Simulation summary

[r²SCAN] potassium difluorophosphate [Pnma, orthorhombic], Ge atom occupying a P lattice site, 1/4 substitution (remark: doubtful: two programs disagree under PBEsol): substitution energy = 4.98 eV
[r2SCAN+D3(BJ)-ATM] Mg2GeSiN4 [Pmn21]: formation energy = -1.04 eV/atom
[r2SCAN+SOC] Mg3Zn2Sn [P4/mmm], (110) surface, 7.0 Å film: density of states within about 0.2 eV of the Fermi level = 0.349 states/eV per atom
[HSE06] Cu5Zn4In [P4/mmm]: volume = 13.8 Å³/atom
[r²SCAN] ScZrTi2P2 [I4mm, tetragonal], (100)-oriented surface, film thickness 5.5 Å: surface energy = 2.00 J/m2
[PBEsol] LuFe2Si2 [I4/mmm, tetragonal], (100)-oriented surface, film thickness 5.8 Å: work function = 4.45 eV
[r²SCAN] In3P2As [Pm, monoclinic]: formation energy = -0.38 eV/atom
[PBEsol] TaVMoC2 [R3m, rhombohedral], (11-20)-oriented surface, film thickness 7.6 Å: work function = 4.01 eV
[PET-OMat-S (machine-learned potential)] Au9CuAg2 [Cmmm, orthorhombic]: bulk modulus = 124 GPa
[r2SCAN+rVV10] TaMoSe3Te [Cm, monoclinic], atomically thin sheet, number of layers: 1: electron affinity = 5.13 eV
[WC] SrAuCuSi2 [I-4m2], (100) surface, 6.4 Å film (remark: doubtful: it includes the strain energy of another functional's geometry): surface energy = 1.27 J/m2
[PBEsol] VHf2NbO8 [Cmm2, orthorhombic], neutral O vacancy (site 2 of 4), 24-site supercell: mean outward shift of the defect site's first shell of neighbours = 0.122 Å, largest shift of a host atom = 0.212 Å
[r2SCAN+SOC] Au2Sn3 [R-3c, rhombohedral], (10-11)-oriented surface, film thickness 11.7 Å (remark: doubtful: it includes the strain energy of another functional's geometry): surface energy = 0.51 J/m2
[PBEsol] HfWO4 [I4_1md, tetragonal], (110)-oriented surface, film thickness 7.2 Å: ionization potential = 4.26 eV
[HSE06] LaYAsSb [R3m, rhombohedral] (remark: doubtful: it includes the strain energy of another functional's geometry): formation energy = -1.61 eV/atom
[PET-OMAD-S (machine-learned potential)] Rb2PdSSe [Imm2], (100) surface, 3.7 Å film: surface energy = 0.58 J/m2
[PBEsol] ScPdGa5 [P4/mmm, tetragonal]: density of states within about 0.4 eV of the Fermi level = 0.340 states/eV per atom
[PET-OMat-S (machine-learned potential)] MnNi2 [I4_1/amd, tetragonal], (001)-oriented surface, film thickness 10.8 Å: surface energy = 2.07 J/m2
[r²SCAN] MoSi2-type Ti2Pd, Mn atom occupying a Pd lattice site, 1/9 substitution (remark: doubtful): substitution energy = 1.51 eV
[optB88-vdW] Y3PtGa3 [P-1, triclinic], Ge atom occupying a Ga lattice site (next to 1 Ga and 3 Pt), 1/12 substitution (remark: doubtful: it includes the strain energy of another functional's geometry): substitution energy = -0.12 eV
[TM] NbPd9Ag2 [P4/mmm]: density of states within about 0.4 eV of the Fermi level = 0.831 states/eV per atom
[r²SCAN] K2YO6I [Fm-3m], (110) surface, 8.7 Å film: ionization potential = 5.65 eV
[PBEsol] dicalcium silicate [C2/c, monoclinic], (001)-oriented surface, film thickness 14.9 Å: surface energy = 0.72 J/m2
[r²SCAN] BiSb3Te6 [P2_1/m, monoclinic], (010)-oriented surface, film thickness 8.5 Å: electron affinity = 4.25 eV